Simulation summary

unsupported (001) nanosheet comprising 6 cationic layers of m-Hf0.5Zr0.5O2 (P21/c), 2×1 lateral cell, Hf and Zr alternating plane by plane, bare surfaces, 1 Mg on Hf sites and 1 O vacancy per 53 Å² cell, dopants at the outermost cation layer, face with the lower vacuum level before doping by one-shot HSE06 on r2SCAN+rVV10 orbitals and geometries (remark: the same calculation in r2SCAN+rVV10 missed its lab check) → dopant segregation energy referenced to the mid-film site, negative when segregation is favored -1.391 eV per Mg